Computed values

Calculations on a (110)-oriented surface of Ba2 In1 Zn1 (space group No. 225) (14.5 Å thick film) with r2SCAN yield a work function of 2.61 eV.

Calculations on a (010)-oriented surface of Ag3 Ca1 Ga3 (space group No. 11) (4.4 Å thick film) with PBEsol yield a work function of 3.96 eV.

With PBEsol+SOC, we obtain for a (010)-oriented surface of Ni3 Pt1 (space group No. 12) (3.9 Å thick film) a work function of 4.84 eV.

With mBEEF, we obtain for a (11$\bar{2}$0)-oriented surface of palladium monotelluride (space group No. 160) (22.1 Å thick film) a work function of 5.01 eV.